{"formula": "Zr2Co2Sn", "sg": "P4/mbm, #127", "xc": "r²SCAN", "DOS at the Fermi level (SOC included) [per eV per atom]": 0.30}
{"formula": "Na2AlOsO6", "sg": "Fm-3m", "xc": "r²SCAN", "DOS at the Fermi level (SOC included) [per eV per atom]": 0.35, "cohesive energy with SOC [eV atom⁻¹]": 4.96}
{"formula": "LaNi2Ir3", "sg": "P6/mmm, #191", "xc": "r²SCAN", "DOS at the Fermi level (SOC included) [per eV per atom]": 0.79, "cohesive energy with SOC [eV atom⁻¹]": 5.82}
{"formula": "Sc3Bi2Te", "sg": "C2/m, #12", "xc": "r2SCAN+rVV10", "DOS at the Fermi level (SOC included) [per eV per atom]": 0.40}
{"formula": "LaNiPdSn2", "sg": "P4/nmm, #129", "xc": "r²SCAN", "DOS at the Fermi level (SOC included) [per eV per atom]": 0.60}
{"formula": "YAu8Al4", "sg": "I4/mmm", "xc": "r²SCAN", "DOS at the Fermi level (SOC included) [per eV per atom]": 0.35}
{"formula": "V4CoPt5", "sg": "Pmmm, #47", "xc": "r²SCAN", "DOS at the Fermi level (SOC included) [per eV per atom]": 0.69, "cohesive energy with SOC [eV atom⁻¹]": 5.42}
{"formula": "CsCr2SnO8", "sg": "C2/m, #12", "xc": "r2SCAN+U", "DOS at the Fermi level (SOC included) [per eV per atom]": 0.24}
{"formula": "Hf3MnPt12", "sg": "P4/mmm, #123", "xc": "r²SCAN", "DOS at the Fermi level (SOC included) [per eV per atom]": 0.42, "cohesive energy with SOC [eV atom⁻¹]": 6.16}
{"formula": "WFe14Al", "sg": "P4/mmm, #123", "xc": "r²SCAN", "DOS at the Fermi level (SOC included) [per eV per atom]": 0.52, "cohesive energy with SOC [eV atom⁻¹]": 4.74}
{"formula": "Zr2Pt2In", "sg": "P4/mbm", "xc": "r²SCAN", "DOS at the Fermi level (SOC included) [per eV per atom]": 0.46}
{"formula": "Hf2Te3", "sg": "C2/m, #12", "xc": "r2SCAN+rVV10", "DOS at the Fermi level (SOC included) [per eV per atom]": 0.39}